r2SCAN+rVV10 run on CCTBA on a clean Pd(111) surface, intact molecule, surface coverage 0.61 nm^-2 (remark: partly dissociated, with a bond stretched by over 18%) finished: shortest interfacial C-Pd bond, adsorbate C to substrate Pd = 1.97 Å, largest Δr(Co–C) upon adsorption = 1.465 Å, largest change in d(Co–Co) from the free to the adsorbed molecule = 0.242 Å, largest Δr(C–H) upon adsorption = 0.106 Å